Calculated properties

Compound & System & Theory & Remark & Result \\
\hline
Ti(CH3CH(CH2)CH3)Br3* → TiBr3* + CH3CH(CH2)CH3* on the Al-terminated Al3Ti(110) surface & - & r2SCAN+rVV10//rev-vdW-DF2 & this method puts whole depositions too far uphill; may include the slab's own magnetism; the program warned about an electronic state & reaction energy (each species adsorbed separately) 0.08 eV \\
Si(111) with one H bonded to every outermost Si atom & etch step (*Si)3SiH + F2(g) → (*Si)3SiF + HF(g) (F2 replacing H), surface unit cell of 1.15 nm² & rev-vdW-DF2//r2SCAN+rVV10 & not checked against measurements & reaction energy (from the separated reactants to the separated products) -6.41 eV; reaction energy (from the separated reactants to the adsorbed products, before desorption) -6.53 eV; desorption energy of the gaseous product 0.12 eV \\
the reaction SiClOC(CH3)(CHC(CH3)(O))* → SiOC(CH3)(CHC(CH3)(O))* + Cl* on Si-terminated NiSi2(111) & - & r2SCAN+rVV10//rev-vdW-DF2 & not checked against measurements & reaction energy (each species adsorbed separately) 0.02 eV \\
reaction HiPr-amd* → iPr-amd* + H* on Al/Co-terminated CoAl(110) & HiPr-amd: N,N'-diisopropylacetamidine, iPr-amd: N,N'-diisopropylacetamidinate & r2SCAN+rVV10//rev-vdW-DF2 & not checked against measurements; the program warned about an electronic state; the slab's lower magnetic state isn't used & reaction energy (each species adsorbed separately) -0.68 eV \\
F–H bond scission of HF* to F* + H* over the Si termination of TaSi2(10-12) & - & r2SCAN+rVV10//rev-vdW-DF2 & not checked against measurements & reaction energy (each species adsorbed separately) -1.49 eV \\
elementary step c-(CCCHCHCH)* → CHCHCHCC* on the silicon-terminated PtSi(011) surface (cell with b < a < c) & - & rev-vdW-DF2 & not checked against measurements; the surface itself rearranges & reaction energy (each species adsorbed separately) 0.79 eV \\
SiH2* → SiH* + H* on the Si-terminated Mo3Si(110) surface & - & optB88-vdW//rev-vdW-DF2 & not checked against measurements & reaction energy (each species adsorbed separately) 0.29 eV \\
amorphous TiO2 with 4.1 OH/nm² & reaction [C2H5O]* + MoO2Cl2 → Cl* + [C2H5O]MoO2Cl at a full inhibitor layer of ethanol (bound by EtOH + OH* → C2H5O* + H2O; 4.1 per nm²), less one molecule per cell,, 1.46 nm² surface unit cell & ωB97M-V//r2SCAN+rVV10 & not checked against measurements; in the adsorbed product the ligand only bridges to the surface; one patch of a glass that a learned potential made & reaction energy (from the separated reactants to the adsorbed products) -1.48 eV \\
Si(001)-(2×1)-Cl surface & reaction Sn (second layer) + Si (top layer) → Sn (top layer) + Si (second layer) (direct exchange between the top two layers; the two bonded atoms swap places directly, with no adatom or vacancy to help), surface cell area 2.36 nm² & HSE06-D3(BJ)//r2SCAN+rVV10 & not checked against measurements & reaction energy 0.03 eV \\
amorphous Si3N4 surface with 4.3 NH2 nm⁻² and 4.3 NH nm⁻² & reaction NH2* + OctPO3H2 → C8H18O3P* + NH3 (OctPO3H2 = octylphosphonic acid), 2.33 nm² surface unit cell & rev-vdW-DF2//r2SCAN+rVV10 & not checked against measurements; its edge-sharing tetrahedra may be unusually reactive; one patch of a glass that a learned potential made; other bonds change too; the slab has a lower form & reaction energy (from the separated reactants to the adsorbed products) -1.93 eV; reaction energy (from the separated reactants to the separated products) -1.15 eV; desorption energy of the gaseous product 0.77 eV \\
reaction cyclo[CCCHCHCH]* → CHCHCHCC* on Al-terminated θ-CuAl2(001) & - & RPBE//rev-vdW-DF2 & not checked against measurements; the surface itself rearranges & reaction energy (each species adsorbed separately) 0.97 eV \\
the reaction C2H4* → 2 CH2* on Sc/Si-terminated ScSi(010) (axes c < a < b) & - & r2SCAN+rVV10//rev-vdW-DF2 & not checked against measurements; the program warned about an electronic state & reaction energy (each species adsorbed separately) 0.82 eV \\
detachment of CH3 from surface-bound Cu(CH3), with both CH3 and Cu staying adsorbed, on Cu(111) & - & rev-vdW-DF2 & this method puts whole depositions too far uphill & reaction energy (each species adsorbed separately) 0.17 eV \\
W(110) with a terrace Cl density of 3.5 per nm² & etch step *WOCl2 + *Cl → WOCl3(g) (the W is an adatom, and takes Cl from the terrace), surface unit cell of 1.13 nm² & r2SCAN+rVV10 & not checked against measurements; the open-shell product is less sure & reaction energy (to the separated products) 5.84 eV \\
decomposition of adsorbed Ir(CH2CHCH2)2(CH2CHCH) to adsorbed Ir(CH2CHCH2)2 and adsorbed CH2CHCH on Al/Ir-terminated IrAl(110) & - & RPBE//rev-vdW-DF2 & this method puts whole depositions too far uphill; a bond is so stretched that an adsorbate may be little more than its pieces & reaction energy (each species adsorbed separately) -0.15 eV \\
Sc(CH3CH(CH2)CH3)I2* + H* → ScI2* + CH3CH(CH3)CH3* on the Al/Sc-terminated Al3Sc(111) surface & - & r2SCAN+rVV10//rev-vdW-DF2 & this method puts whole depositions too far uphill & reaction energy (each species adsorbed separately) 0.15 eV \\
AlH(CH3)Br* → Al(CH3)Br* + H* on the Al-terminated Al3Ta(110) surface & - & optB88-vdW//rev-vdW-DF2 & this method puts whole depositions too far uphill & reaction energy (each species adsorbed separately) 0.66 eV \\
step in which adsorbed CH3N(C)CHCN(CH)CH3 and adsorbed O react to give adsorbed CH3N(C)CHCN(C)CH3 and adsorbed OH on Co(0001) & - & r2SCAN+rVV10//rev-vdW-DF2 & not checked against measurements & reaction energy (each species adsorbed separately) -0.05 eV \\
clean GaAs(111)A-2×2 & reaction CBr4(g) → CBr3* + Br* (dissociative adsorption; CBr3 goes to the As atom and Br to the Ga atom) at two bonded surface atoms (bare Ga and bare As), 1.66 nm² cell & RPBE//r2SCAN+rVV10 & not checked against measurements; other bonds change too & reaction energy (from the separated reactants to the product) -0.47 eV \\
the reaction CH3CHCH2* → CH3CHCH* + H* on Ir(111) & - & rev-vdW-DF2 & not checked against measurements & reaction energy (each species adsorbed separately) -0.23 eV \\
Rh(C2H5)F2* dissociation to Rh(C2H5)F* + F* on the RhAl(110) surface exposing both Al and Rh & - & optB88-vdW//rev-vdW-DF2 & this method puts whole depositions too far uphill & reaction energy (each species adsorbed separately) -0.11 eV \\
hydroxylated wurtzite ZnO(0001) (5.6 bridging OH nm⁻²) & reaction OH* + CF3COOH → O2CCF3* + H2O (surface group's replacement), surface cell area 1.08 nm² & r2SCAN+rVV10 & not checked against measurements; the polar slab has an unscreened field; the product isn't quite the equation's & reaction energy (from the separated reactants to the separated products) -1.23 eV; reaction energy (from the separated reactants to the adsorbed products, before desorption) -2.21 eV; desorption energy of the gaseous product 0.98 eV \\
amorphous Al2O3 with 7.2 OH per nm² & reaction C4H10O3P* + H2O → BuPO3H2 + OH* at a full inhibitor layer of butylphosphonic acid (bound by BuPO3H2 + OH* → PC4H10O3* + H2O; 5.4 per nm²), 1.11 nm² cell & optB88-vdW//r2SCAN+rVV10 & r2SCAN+rVV10 missed its lab check on layers' densities and losses; one patch of a glass that a learned potential made; other bonds change too; the reference surface relaxed to a lower form; the slab has a lower form & reaction energy (from the separated reactants to the separated products) 1.48 eV \\
the reaction SiHI3* → SiI3* + H* on Si-terminated tetragonal WSi2(112) & - & RPBE//rev-vdW-DF2 & not checked against measurements; a pose with a barely broken bond is lower & reaction energy (each species adsorbed separately) -1.43 eV \\
(100) surface of Si0.5Ge0.5 in the 2×1 reconstruction with one H at each end of every dimer & etch step (*Si)GeH3 + *Si-H → *Si + *Si + GeH4(g) (GeH4 leaving, with a neighbour's H; once the site has reacted with 2 H2), Ge site with initial Ge-H bond lengths of 1.53, 1.53 and 1.54 Å and Ge-Si of 2.39 Å, cleavage of the 2.39 Å bond, 1.22 nm² surface cell & HSE06-D3(BJ)//r2SCAN+rVV10 with a ωB97M-V cluster correction & not checked against measurements; may include the relief of strain in an etched pit; one random arrangement of the alloy & reaction energy (to the adsorbed products, before desorption) 1.94 eV \\
amorphous SiO2 with 4.1 OH per nm² & reaction C4H10O3P* + H2O → BuPO3H2 + OH* at a full inhibitor layer of butylphosphonic acid (bound by BuPO3H2 + OH* → PC4H10O3* + H2O; 3.4 per nm²), 1.45 nm² cell & HSE06-D3(BJ)//r2SCAN+rVV10 & r2SCAN+rVV10 missed its lab check on layers' densities and losses; one patch of a glass that a learned potential made; the slab has a lower form & reaction energy (from the separated reactants to the adsorbed products) -0.44 eV; reaction energy (from the separated reactants to the separated products) 0.74 eV; desorption energy of the gaseous product 1.17 eV \\
the reaction Ta(HI)N* → TaN* + HI* on N-terminated ε-TaN(10-11) & - & optB88-vdW//rev-vdW-DF2 & this method puts whole depositions too far uphill & reaction energy (each species adsorbed separately) -0.33 eV \\
CH3CHC* dissociation to CH2CHC* + H* on the TiN(100) surface exposing both N and Ti & - & optB88-vdW//rev-vdW-DF2 & not checked against measurements & reaction energy (each species adsorbed separately) 0.84 eV \\
reaction Ti(N(CH3)2)2(C2H5)Cl* → Ti(N(CH3)2)2Cl* + C2H5* on Al-terminated γ-TiAl(110) & - & optB88-vdW//rev-vdW-DF2 & this method puts whole depositions too far uphill & reaction energy (each species adsorbed separately) -0.09 eV \\
amidine formation on Ru(0001) via Me-amd(ad) + CH3OH(ad) → HMe-amd(ad) + CH3O(ad) & HMe-amd: N,N'-dimethylacetamidine, Me-amd: N,N'-dimethylacetamidinate & r2SCAN+rVV10//rev-vdW-DF2 & not checked against measurements & reaction energy (each species adsorbed separately) -0.36 eV \\
reaction MoH(NH2)Cp2* → MoHCp2* + NH2* on Mo/N-terminated β-Mo2N(001) & - & rev-vdW-DF2 & this method puts whole depositions too far uphill & reaction energy (each species adsorbed separately) -0.05 eV \\
phosphorus-doped oxide (PSG) with 1 P per 8 Si (Si32P4O74 cell) & reaction P-O + H2 → P-H + H-O of one molecule with one P-O bond, at one 1.55 Å bond of the attacked PO4 unit, selected for low transition-state energy, the leaving O bridging 1 P and 1 Si at an angle of 147° & r2SCAN+rVV10 & this method missed its lab check on reaction energies; the glass is a bond-switching model & reaction energy (from the free gas and the empty glass, negative if favourable) 0.64 eV \\